First-principles data

According to r2SCAN with HSE06 band edges, Si incorporated on the Al sublattice (Si<sub>Al</sub>) in NbAlBa<sub>2</sub>O<sub>6</sub> in Fm-3m (remark: further charges may be stable) has a FWHM at 300 K of the luminescence from hole capture by a centre of charge 0 of 0.63 eV.